We ran HSE06 hybrid DFT on a regular Si-Si bond with added Cl near the interface of SiO2 on Si0.75Ge0.25(001) strained to Si (1.6 Å into the Si0.75Ge0.25 from interface 1) (remark: one site in one model; the passivant doesn't stay bonded at the defect; the defect moves or rebonds away from this site; its depth differs with its charge; this method missed its lab check) and found that its isotropic HFCC (73Ge) of the atom with the largest spin population, charge state 0 is -116.2 MHz.